First-principles data

orthorhombic Hf0.5Zr0.5O2(100) on amorphous SiO2, O atom (bonded to 1 Si at 1.59 Å and 1 Hf at 2.03 Å with an angle of 100°; 4.5 Å from the defect's centre; 0.8 Å into the amorphous SiO2 from the interface) at an O vacancy (charge 0; 0.4 Å into the orthorhombic Hf0.5Zr0.5O2 from the interface) in a stack; r2SCAN ΔSCF on HSE06 geometries (remark: atoms' shifts narrowly missed their lab check; one small model of the interface; the alloy is an ordered stand-in); XPS binding-energy shift of O 1s from the same atom's defect-free value: -0.02 eV
uncovered (111) face of copper, O atom (bonded to C and Ti; one of 2 alike) of intact adsorbed Ti(OMe)4, adsorbed at a surface density of 1.14 × 10¹⁴ per cm²; r2SCAN ΔSCF on r2SCAN+rVV10 geometries (remark: not checked against measurements; the hole is probably overscreened in this small cell; a charge-transfer final state, so the main line may lie higher); core-level O 1s binding-energy shift (relative to O bonded to C and Ti in gaseous Ti(OMe)4, after adding the adsorbate-free surface's work function): -0.35 eV; final-state (screening) part of the O 1s shift (relative to O bonded to C and Ti in gaseous Ti(OMe)4, after adding the adsorbate-free surface's work function): -1.85 eV
baddeleyite (ZrO₂), Si(Zr)–Mg(Zr) complex, charge -2, atom: O with 1 Si at 1.64 Å, 1 Mg at 2.01 Å and 1 Zr at 2.07 Å, 1.6 Å from the defect; HSE06 ΔSCF on r2SCAN geometries (remark: such values missed their lab check); oxygen 1s core-electron binding energy minus its value at the same site in the defect-free lattice: 0.33 eV; O 1s core-level shift with respect to the site-averaged pristine bulk value: 0.08 eV
bare amorphous HfO2, O atom (in C2H3O2; bonded to C, and to Hf of the surface) of reacted acetic acid (split into C2H3O2 (on Hf) and H (on O)), coverage 0.84 per nm²; PBEsol ΔSCF on r2SCAN+rVV10 geometries (remark: not checked against measurements; one small patch, and a learned potential made the glass; other products may be lower); ΔBE(O 1s) vs. O bonded to C in AcOH(g): -1.08 eV
In-Ga-Zn oxide (amorphous, 1:4:1 metal atomic ratio), O atom (of a hydroxyl; neighbours Ga at 1.91 Å (which has 4 O), Zn at 2.19 Å (4 O), In at 2.37 Å (6 O); H at 0.989 Å; 0.99 Å from the defect) at interstitial H (charge +1; as a hydroxyl; nearest metals Ga at 2.3 Å, Zn at 2.3 Å, Ga at 2.4 Å, Ga at 2.5 Å and In at 2.8 Å); HSE06 ΔSCF on r2SCAN geometries (remark: a learned potential made the glass; without the cell's charged background, about 0.2 eV higher per unit of positive charge); O 1s BE shift vs. mean O BE of the defect-free film: 1.45 eV
Ga₂O₃ (amorphous), O atom (neighbours Ga at 1.87 Å (which has 4 O), Ga at 1.87 Å (4 O), Ga at 2.10 Å (4 O); 2.22 Å from the defect) at an O vacancy holding one H (charge -1; as H on metal; the missing O was bonded to 3 Ga; nearest metals Ga at 2.0 Å, Ga at 2.0 Å, Ga at 2.6 Å, Ga at 2.7 Å and Ga at 3.0 Å); LAK ΔSCF on r2SCAN geometries (remark: not checked against measurements; a learned potential made the glass; metals trap two of the electrons; without the cell's charged background, about 0.2 eV higher per unit of positive charge); O 1s BE shift vs. mean O BE of the defect-free film: -0.74 eV
amorphous In-Ga-Zn oxide (In:Ga:Zn = 1:2:1), O atom (neighbours Ga at 1.85 Å (which has 4 O), In at 2.01 Å (5 O), In at 2.09 Å (5 O)), defect-free, quenched sample 5; HSE06 ΔSCF on r2SCAN geometries (remark: not checked against measurements; a learned potential made the glass); O 1s BE shift vs. mean O BE of the defect-free film: -0.63 eV
α-cristobalite SiO₂(101) with 4.9 Si-H groups per nm², O atom (in HO2; bonded to O, and to Si of the surface) of reacted O2 (turned into HO2 (with H from the slab, on Si)), adsorbed at a surface density of 0.61 × 10¹⁴ per cm²; r2SCAN ΔSCF on r2SCAN+rVV10 geometries (remark: not checked against measurements; other products may be lower; less sure, as electrons probably drifted into a level that the hole pulls down); O 1s core-level shift with respect to O bound to 2 H atoms in gaseous H₂O: -0.92 eV; final-state component ΔE_final of the O 1s shift from O bonded to 2 H in H₂O gas: -2.46 eV
SiO2 on Si3N4, O atom (bonded to 2 Si at 1.61 Å with an angle of 149°; 4.4 Å from the defect's centre; 3.8 Å into the amorphous SiO2 from the interface) at a Si dangling bond (backed by two N and one O) with added O (charge -1; 0.1 Å into the amorphous Si3N4 from the interface) in a stack; HSE06 ΔSCF (remark: atoms' shifts narrowly missed their lab check; one small model of the interface; a lower structure may be missing); O 1s core-level shift with respect to the mean binding energy in the interior of a-SiO₂ without the defect: -0.51 eV
unfunctionalized (0001) face of hexagonal La₂O₃, surface O atom (bonded to O and 3 La; 2.3 Å below the adsorbate-free surface's top heavy atom; one of 2 alike) beside reacted H2O2 (split into 2 × OH (on La)), adsorbed at a surface density of 0.83 × 10¹⁴ per cm²; r2SCAN ΔSCF on r2SCAN+rVV10 geometries (remark: its lab check passed, but had no case like this; the substrate's O line converged slowly; other products may be lower; a little less sure, as it converged slowly); O 1s CLS relative to the substrate component: 2.95 eV; final-state contribution to the O 1s core-level shift relative to the substrate peak: 0.45 eV
In-Ga-Zn oxide (amorphous, 5:1:3 metal atomic ratio), O atom (neighbours Ga at 1.88 Å (which has 5 O), Zn at 1.94 Å (5 O), Zn at 2.03 Å (4 O), In at 2.31 Å (6 O); 2.54 Å from the defect) at interstitial H (charge -1; as H on metal; nearest metals Zn at 1.7 Å, Zn at 1.9 Å, In at 2.3 Å, Ga at 2.4 Å and Zn at 3.1 Å); LAK ΔSCF on r2SCAN geometries (remark: not checked against measurements; a learned potential made the glass; usually not the lowest form at this charge; without the cell's charged background, about 0.2 eV higher per unit of positive charge); O 1s BE shift vs. mean O BE of the defect-free film: -0.32 eV
In-Ga-Zn oxide (amorphous, 4:1:1 metal atomic ratio), O atom (neighbours In at 2.04 Å (which has 4 O), In at 2.07 Å (5 O), In at 2.15 Å (5 O); 2.82 Å from the defect) at interstitial H (charge -1; as H on metal; nearest metals Zn at 1.7 Å, In at 1.8 Å, Ga at 2.8 Å, In at 3.3 Å and In at 3.4 Å); LAK ΔSCF on r2SCAN geometries (remark: not checked against measurements; a learned potential made the glass; usually not the lowest form at this charge; without the cell's charged background, about 0.2 eV higher per unit of positive charge); O 1s BE shift vs. mean O BE of the defect-free film: -0.09 eV